First-principles data

- C40 TiSi2 in P6_222, hexagonal, +1% (10-10) biaxial strain: HSE06 DOS near EF (about ±0.2 eV) 0.311 states/eV per atom, E_strained − E_unstrained 3.509 meV/atom, average in-plane stress (tensile positive) 4.040 GPa
- Sb2B2P3As in P3m1, trigonal: PBEsol average volume per atom 17.6 Å³ per atom
- SnMnAg2S4 in I-4, tetragonal: r²SCAN bulk elastic modulus 58 GPa
- InMg3N3 in P6_3/mmc, hexagonal: r²SCAN calculated smallest direct gap 0.401 eV
- ordered Zn0.2Hg0.8Se0.2Te0.8 in Imm2, orthorhombic: PBEsol calculated band gap 0.00 eV
- Cr2OSBr2 in Pmmn, orthorhombic, pressurized to 1.5 GPa: HSE06 highest spin moment of any atom 3.053 μB
- monoclinic NbAlO4 in C2/m, monoclinic, uniaxial ε_[010] = +1.5%, ε⊥ = 0: r2SCAN+D3(BJ) (remark: doubtful) me* 1.35 m0
- Co2GdGe2 in I4/mmm, tetragonal: LDA calculated band gap 0.00 eV